First-principles data

Sc-doped tetragonal (P42/nmc) HfO2 with Sc on 12.5% of cation sites and compensating vacancies on 3.12% of O sites, stress-free, Hf28Sc4O62 SQS supercell, one configuration
functional: DFT (LDA)
remark: the same calculation in r2SCAN+rVV10 missed its lab check; the tetragonal cell is distorted, and is tetragonal only on average
direction-averaged clamped-strain static permittivity: 31.5
lowest eigenvalue of the clamped static dielectric tensor: 21.6
intermediate principal static dielectric constant at constant strain: 34.3
maximum principal static dielectric constant, strain-clamped: 38.7

initially bare CoSi2(111), ending in a Si-Co-Si trilayer, after adsorbing 3.6 F per nm², surface area of 1.10 nm² per cell
functional: rev-vdW-DF2//r2SCAN+rVV10
WF: 5.89 eV
Δφ vs. the unmodified surface: 0.60 eV